According to HSEsol, a thin film exposing the (110) face of Cs2NaScH6 (ca. 9 Å thick) has a theoretical band gap of 3.83 eV.